## As replacing Ga near the interface between an Al2O3 overlayer and cation-terminated In0.5Ga0.5As(001), depth 0.6 Å into In0.5Ga0.5As from interface 1 (top cation-terminated In0.5Ga0.5As(001)/Al2O3 interface), bonded to 2 As and 2 O
HSE results
remark: one site in one model; shallow levels aren't counted
stable charge with the Fermi level at the VBM of In0.5Ga0.5As: 2 e
stable charge with the Fermi level at the CBM of In0.5Ga0.5As: 0.00 e